Crystal & Case & Method & Remark & Projectile–nearest-atom separation at 1.2 fs [Å] & Projectile–nearest-atom separation at 7.1 fs [Å] & Projectile–nearest-atom separation at 13 fs [Å] & Projectile–nearest-atom separation at 19 fs [Å] & Projectile–nearest-atom separation at 26 fs [Å] & Projectile–nearest-atom separation at 28.7 fs [Å] \\
\hline
β-Si₃N₄(0001) with surface densities of 6.0 nm⁻² for NH₂ and 6.0 nm⁻² for NH & one impact of a neutral 25 eV Ar atom, incident along the normal, on a line that passes 1.55 Å from H 0.1 Å above the top and 0.40 Å from H 0.8 Å below the top, slab at 0 K, depths below the host's highest atom, negative above it & r2SCAN molecular dynamics & one trajectory, not a mean & 2.99 & 2.46 & 2.04 & 1.73 & 1.78 & 1.75 \\